Interstitial Cu (Cuᵢ) in zinc monoxide (ZnO) (charge +1) was studied in HSE06, where its shortest Cu–O interatomic distance equals 1.80 Å, its radial force constant of the shortest Cu–O pair equals 16.7 eV/Å², its d(Cu–O) for the 2nd closest O atom equals 1.85 Å, its radial Cu–O force constant k_r (2nd closest neighbouring O atom) equals 12.9 eV/Å², its shortest Cu–Zn interatomic distance equals 2.29 Å and its radial force constant of the shortest Cu–Zn pair equals 6.9 eV/Å².